Computed values

Task: estimate the rev-vdW-DF2 result for Ta(CH₂) adsorbed on the N termination of epsilon-TaN(101̄1).
Answer: shortest Ta–N bond length between adsorbate and surface 2.00 Å, shortest Ta_ads–Ta_surf distance 2.87 Å, shortest C–Ta bond length between adsorbate and surface 2.35 Å, Ta-C bond length of the adsorbed species 1.99 Å, longest C–H bond in the adsorbed species 1.15 Å and Ta-H bond length of the adsorbed species 2.23 Å